Calculated properties

Task: estimate the optB88-vdW//rev-vdW-DF2 result for the surface reaction RuH(PF$_3$)_ads → Ru(PF$_3$)_ads + H_ads on RuAl(110), Al/Ru termination (remark: the same calculation in rev-vdW-DF2 missed its lab check; a ligand is bound by another atom than usual; the barrier may be far too high, as the path may not begin at the reactant's lowest pose).
Answer: energy barrier for the surface reaction from the adsorbed initial state 0.53 eV

Task: estimate the DD-PBE0 on HSE06 geometries result for the C$_\text{O}$–Mg$_\text{Ga}$ center in beta-Ga$_2$O$_3$ (charge 0, spin 1/2, on the O site with 3 Ga at a mean 1.91 Å and the Ga site with 6 O at a mean 2.00 Å, about C1 symmetry, nucleus: Ga with 6 O at 1.89 to 2.09 Å, 4.47 Å from the atom with the most spin) (remark: the isotropic part lacks core polarization).
Answer: ⁶⁹Ga isotropic hyperfine coupling 17.5 MHz and b(⁶⁹Ga) (axial hf term, A∥ = a + 2b) 1.17 MHz

Q: What does r²SCAN+rVV10 give for a wurtzite Al$_{0.75}$Y$_{0.25}$N(0001) film sandwiched between N-terminated HfN(111) electrodes under short-circuit conditions (monodomain ordered-alloy ferroelectric (zigzag minority-cation chains) 8 cation layers thick, B1 HfN constrained to its in-plane lattice, abrupt interfaces) (remark: the same calculation in HSE06 missed its lab check; an electrode reconstructed)?
A: The n-type SBH (polarization away from the interface) is 2.45 eV, the electron injection barrier at the electrode to which the polarization points is 1.65 eV, the hole Schottky barrier height with polarization pointing away from the interface is 0.88 eV and the hole SBH at the interface on the head side of the polarization vector is 1.68 eV.

Task: estimate the rev-vdW-DF2 + harmonic transition-state theory result for outward S diffusion at IrSi(011) (Si-terminated) (axis order b < a < c, 1.3 nm⁻² of S, most stable site (depth ≤ 2.15 Å) to most stable surface site) (remark: not checked against measurements; metastable, as a structure with a displaced host atom lies over 1 eV lower; a whole plane shifted sideways, so it may depend on the slab's size; a lower route may have been missed; the saddle leads to a state with a displaced host atom).
Answer: log₁₀(k/s⁻¹) at 200 °C 8.7, log₁₀(k/s⁻¹) at 300 °C 9.5 and log₁₀(k/s⁻¹) at 400 °C 10.0